Simulation summary

| formula | symmetry | system | method | remark | result | expt. |
|---|---|---|---|---|---|---|
| PbSnGeTe4 | - | sheet | MS2 | doubtful | work function 5.2 eV | - |
| WSSe | - | ultrathin sheet | DFT-LDA | - | lowest optical phonon at the zone centre (negative if imaginary) 198.3 cm⁻¹ | - |
| SnSiO4 | F222 | - | WC | doubtful: it includes the strain energy of another functional's geometry | energy of formation -2.0 eV per atom | - |
| elemental ruthenium | Fm-3m | - | GGA-PBE | - | bulk modulus 306 GPa | Ru (P63/mmc): bulk modulus 320.8 GPa (300 K) |